Calculated properties

With r2SCAN+SOC, we obtain for the (010) facet of Ag1 Ge1 P3 Si1 (Cm) (3.8 Å thick) a VBM depth below vacuum of 5.43 eV.

With r2SCAN+rVV10, we obtain for the (010) facet of Cu2 O4 Si1 Zn1 (C2/m) (4.2 Å thick) a VBM depth below vacuum of 4.95 eV.

Calculations on the (110) surface of Ag2HgGeS2Te2 (Fmm2) (12.0 Å film) with r2SCAN meta-GGA yield a VBM depth below vacuum of 5.68 eV.

With DFT (PBEsol), we obtain for a nanosheet of hafnium zirconium tin selenide (HfZrSnSe$_6$) a VBM depth below vacuum of 5.73 eV.

With r2SCAN meta-GGA, we obtain for a slab model of the (100) surface of Cl1 Ni1 O3 Sr2 (approximately 8 Å thick, with V on the outermost Ni sites) a VBM depth below vacuum of 3.88 eV.

With r2SCAN meta-GGA, we obtain for the (001) surface of KAuS3 (C2/c) (10.3 Å film) a VBM depth below vacuum of 5.09 eV.

Calculations on a sheet of Bi2Sb4SeTe8 (C2/m) (1 layer) with DFT-LDA yield a VBM depth below vacuum of 5.20 eV.

Calculations on the (110) facet of H1 Ho1 O1 (F$\bar{4}$3m) (3.7 Å thick) with HISS yield a VBM depth below vacuum of 5.99 eV.

Calculations on the (010) facet of As1 In5 N1 P3 (Cm) (4.0 Å thick) with DFT-LDA yield a VBM depth below vacuum of 5.60 eV.

With DFT (PBEsol), we obtain for the (100) facet of Ga1 In2 P1 Sb2 (I$\bar{4}$m2) (4.4 Å thick) a VBM depth below vacuum of 4.73 eV.

With HSE06 hybrid DFT, we obtain for the (110) surface of TiRhAs (F-43m) (10.3 Å film) a VBM depth below vacuum of 4.34 eV.

With HSE06 hybrid DFT, we obtain for the (001) surface of IrAsTe (P213) (12.3 Å film) a VBM depth below vacuum of 5.22 eV.

With r2SCAN meta-GGA, we obtain for the (010) facet of potassium lead tin selenide (K$_2$PbSn$_2$Se$_4$) (C2/m) (6.2 Å thick) a VBM depth below vacuum of 4.54 eV.

Calculations on the (001) surface of V2TiO5 (Cmcm) (4.9 Å film) with HISS (remark: doubtful: this k-mesh is coarse for a metal) yield a VBM depth below vacuum of 5.72 eV.

With HSE12, we obtain for the (111) facet of K$_2$Po (dipotassium polonide) (Fm$\bar{3}$m) (4.8 Å thick) a VBM depth below vacuum of 3.89 eV.

Calculations on the (100) facet of beryllium zinc selenide (BeZn$_3$Se$_4$) (I$\bar{4}$2m) (5.5 Å thick) with r2SCAN meta-GGA yield a VBM depth below vacuum of 6.01 eV.